RuRhAl₂ (space group P4/mmm); PBEsol; ΔE_f -0.89 eV/atom
IrIn₂ (space group Fddd); PBE; ΔE_f -0.14 eV/atom
Pd3BiSbSe2 (space group C2/m); PW91 (remark: doubtful: it includes the strain energy of another functional's geometry); ΔE_f -0.36 eV/atom
Sr₂HfZrO₆ (space group I4/m); PBEsol; ΔE_f -3.39 eV/atom
TaNbO₅ (space group Amm2); SevenNet-l3i5 (machine-learned potential); ΔE_f -2.68 eV/atom
LaCo₄Ni (space group Cmmm); r²SCAN (remark: doubtful: it includes the strain energy of another functional's geometry); ΔE_f -0.04 eV/atom
Cs₃Cu₂AuZr₃N₆ (space group C222); WC (remark: doubtful: it includes the strain energy of another functional's geometry); ΔE_f -0.52 eV/atom
ordered Al₀.₇₅In₀.₂₅N (space group Cm); SCAN (remark: doubtful: it includes the strain energy of another functional's geometry); ΔE_f -1.22 eV/atom
La₃ScGe₄Si₄ (space group C222); PET-OMAD-S (machine-learned potential); ΔE_f -0.57 eV/atom
HfNbS₄ (space group P2/m); PET-OMAD-S (machine-learned potential) (remark: doubtful: it includes the strain energy of another functional's geometry); ΔE_f -1.31 eV/atom
MgSnBi2 (space group R3m); PBE; ΔE_f 0.01 eV/atom
wurtzite GaP; r²SCAN+D3(BJ) (remark: doubtful: it includes the strain energy of another functional's geometry); ΔE_f -0.49 eV/atom [experiment: GaP (sphalerite, F-43m): formation enthalpy -0.529 eV/atom (298 K, dissociation pressure)]
CaMgWMoO8 (space group I-4); r²SCAN (remark: doubtful: it includes the strain energy of another functional's geometry); ΔE_f -2.65 eV/atom
Zr₅AuSn₃ (space group P6₃/mcm); PBEsol (remark: doubtful: it includes the strain energy of another functional's geometry); ΔE_f -0.66 eV/atom
C40 TaSi₂; PBEsol (remark: doubtful: it includes the strain energy of another functional's geometry); ΔE_f -0.57 eV/atom [experiment: formation enthalpy -116 kJ/mol (298 K)]
ordered In₀.₅Ga₀.₅P (space group P3m1); PBEsol; ΔE_f -0.27 eV/atom
Si₃Sn₂Ge (space group Cm); PW91; ΔE_f 0.11 eV/atom
HfPtSi (space group Pnma); r²SCAN (remark: doubtful: it includes the strain energy of another functional's geometry); ΔE_f -1.14 eV/atom
ordered Ta₁.₅Nb₀.₅C (space group P2/m); r²SCAN; ΔE_f -0.70 eV/atom
scheelite-type AgReO₄; SCAN (remark: doubtful: it includes the strain energy of another functional's geometry); ΔE_f -1.34 eV/atom [experiment: formation enthalpy -176 kcal/mol (298 K)]
TiPt₂S₂Se₄ (space group Cm); r²SCAN+D3(BJ); ΔE_f -0.74 eV/atom
ZrP₂ (space group Pnma); PBEsol; ΔE_f -1.11 eV/atom
Sn₂ReWS₈, free-standing 2D crystal; PBEsol; ΔE_f -0.29 eV/atom
InGaSbAs (space group R3m); PBE+D3(BJ) (remark: doubtful: it includes the strain energy of another functional's geometry); ΔE_f -0.14 eV/atom
LaFe₂Ge₂ (space group I4/mmm); PBEsol; ΔE_f -0.52 eV/atom
Sr₂GaTaO₆ (space group I4/m); MACE-MPA-0+D3(BJ) (machine-learned potential); ΔE_f -3.02 eV/atom
Ba2TiNbS6 (space group P-3m1); PBEsol; ΔE_f -1.67 eV/atom
BaSrTi₂O₆ (space group R3m); revPBE; ΔE_f -3.11 eV/atom
BaCaGa4P4 (space group P-3m1); PET-MAD-S 1.6 (machine-learned potential); ΔE_f -0.78 eV/atom
ScZnAlO₄ (space group R3m); LDA; ΔE_f -3.13 eV/atom
ordered Hf₀.₈Ti₀.₂N (space group I4/mmm); r²SCAN (remark: doubtful: it includes the strain energy of another functional's geometry); ΔE_f -1.88 eV/atom
YScAl₂N₄ (space group I4̄m2); revPBE (remark: doubtful: it includes the strain energy of another functional's geometry); ΔE_f -1.13 eV/atom